DFT results

[r²SCAN] bcc Mo Σ5 (001) twist grain boundary containing Cr, solute on the most highly compressed Mo site, 0.99 nm² of boundary per solute atom (remark: this method missed its lab check): segregation energy from a substitutional site in bulk Mo (negative if bound) = -0.32 eV